With HSE, we obtain for Y substituting for Sc (site 2 of 3) in Sc6ZnSnN8 in P-42m (1 in 12) (remark: doubtful: it includes the strain energy of another functional's geometry) a substitutional energy of 0.57 eV.